DFT results

Compound & System & Method & Remark & Isotropic Ga-69 hyperfine coupling of the atom with the most spin (charge state +1) [MHz] \\
\hline
Ga dangling bond (backed by three N) with added H near the interface of SiO2 on the polar faces of GaN & SiO$_{2}$/GaN interface 1, gallium-polar (0001) orientation of the GaN, 0.7 Å into the GaN & HSE & one site in one model; the passivant doesn't stay bonded at the defect; the defect moves or rebonds away from this site; this method missed its lab check & 2113.9 \\